First-principles data

monoclinic Ag2HgSnSe3Te (#8) was studied in PBEsol, where its E_form equals -0.17 eV atom⁻¹.
Within PBEsol+SOC, tetragonal BaYMn4P4 (#123) (P = 1.5 GPa) is found to have a N(E) within ~0.2 eV of E_F of 0.753 states/eV per atom, a maximum site-projected spin moment of 1.313 μB and a largest orbital moment magnitude on any atom of 0.013 μB.